Q: What does DFT (PBEsol) give for BeO2 (Pa-3) (+1% biaxial strain in the (001) plane)?
A: The lowest optical phonon at the zone centre (negative if imaginary) is 324.4 cm⁻¹, the mean electronic relative permittivity is 3.805 and the long-wavelength refractive index (mean over directions) is 1.951.

Task: estimate the r2SCAN meta-GGA result for SrHfPdAs2 (I-4m2) (on the lattice of SrHfNiAs2).
Answer: mean distance to the nearest neighbour 2.755 Å and mean distance from the Pd site to its 8 nearest neighbours 2.730 Å

Q: What does vdW-DF-cx give for PtPdSe4 (C2/m) (-0.75% biaxial strain in the (100) plane)?
A: The computed band gap is 0.0 eV.

Task: estimate the Stillinger-Weber (force field) result for Hg4ZnS5 (I-4m2) (+0.5% uniaxial strain along [100]) (remark: without LO-TO splitting).
Answer: highest zone-center phonon frequency 429 cm-1

Task: estimate the HSE06 hybrid DFT result for tetragonal RhCu (I41/amd, tetragonal) (remark: doubtful: it includes the strain energy of another functional's geometry).
Answer: formation energy 0.1 eV/atom

Task: estimate the SevenNet-l3i5 (machine-learned potential) result for tetragonal BeLiVO4 (I-4, tetragonal).
Answer: volume 12 Å³/atom

Q: What does SevenNet-0+D3(BJ) (machine-learned potential) give for trigonal AcScSO6 (P312, trigonal)?
A: The lowest optical phonon at the zone centre (negative if imaginary) is -35.14 cm⁻¹.

Q: What does MACE-MPA-0 (machine-learned potential) give for tetragonal Ti2AlSi (P4/mmm, tetragonal)?
A: The formation energy is -0.5 eV/atom.